Calculated properties

## Sc₂As in P4/nmm
optB86b-vdW results
density of states within about 0.2 eV of the Fermi level: 0.794 states/eV per atom

## SrZrCu₂Zn₂ in P3̄m1
GAM results
density of states within about 0.2 eV of the Fermi level: 0.679 states/eV per atom

## Ti₃VC₂N₂ in R3̄m
LDA results
density of states within about 0.2 eV of the Fermi level: 0.408 states/eV per atom

## VPSe in Immm
HSE06 results
density of states within about 0.2 eV of the Fermi level: 0.145 states/eV per atom
spin polarisation near the Fermi level: 50.49 %
largest spin moment on one atom: 1.175 μB

## TiTaNi₂Al₄ in Pmm2, -3% uniaxial strain along [001]
HSE06 results
density of states within about 0.2 eV of the Fermi level: 0.385 states/eV per atom
energy relative to the unstrained cell: 8.633 meV/atom
uniaxial stress, positive in tension: -6.434 GPa

## Mo₃Sn in P4/mmm
AM05 results
density of states within about 0.2 eV of the Fermi level: 1.075 states/eV per atom
mean Fermi velocity: 3.745 10⁵ m/s

## Ti₄IrCu in P4/mmm
PBEsol+SOC results
density of states within about 0.2 eV of the Fermi level: 0.556 states/eV per atom

## Ca₆Mg₂N in Fm3̄m
SOGGA results
density of states within about 0.2 eV of the Fermi level: 0.845 states/eV per atom